r2SCAN predicts that Zr2MnRh (Cmmm) has a volume of 17 Å³/atom. r2SCAN predicts that Mg2PbHg4Se7 (R3m) has a volume of 30 Å³/atom. SOGGA predicts that the gold silver antimonide Au5Ag4Sb (P3m1, #156) (at 8 gigapascals) has a volume of 18 Å³/atom. r2SCAN gives TiFeCoIn (F-43m) a volume of 14 Å³/atom.